First-principles data

formula  symmetry  method  N_5d(EF) of Ba in states/(eV·Ba atom)  N_4d(EF) of Ag in states/(eV·Ag atom)  N_5s(EF) of In in states/(eV·In atom)  N_5p(EF) of In in states/(eV·In atom)  N_6s(EF) of Bi in states/(eV·Bi atom)  N_6p(EF) of Bi in states/(eV·Bi atom)
Bi4InAg3Ba2  No. 115  r2SCAN+rVV10  0.16  0.033  0.21  0.18  0.031  0.28